Computed values

| compound | symmetry | theory | largest sphere-integrated spin magnetic moment [μB] |
|---|---|---|---|
| MnIn2Cr2S6 | C2/m | r2SCAN | 4.21 |